crystal; system; functional; remark; ²⁷Al principal hyperfine constant A_ii (smallest in magnitude) [MHz]; aluminum-27 A-tensor principal value ranked second by magnitude [MHz]; largest-magnitude principal value of the ²⁷Al hyperfine tensor [MHz]
wurtzite AlN; Zn substituting for Al paired with Ga substituting for Al, charge 0, spin 1/2, about Cs symmetry, nucleus: Al with 4 N at 1.87 to 1.90 Å, 1.9 Å from the atom with the most spin, mean of 2 alike; hybrid DFT (HSE06); the isotropic part lacks core polarization; -21.4; -24.3; -24.9
corundum (Al₂O₃); La substituting for Al paired with Cl substituting for O, charge 0, spin 1/2, about C1 symmetry, nucleus: Al with 5 O at 1.79 to 1.95 Å and 1 Cl at 2.25 Å, 3.4 Å from the atom with the most spin; hybrid DFT (HSE06); "this charge is never the stable one; the isotropic part lacks core polarization"; 59.0; 59.4; 63.2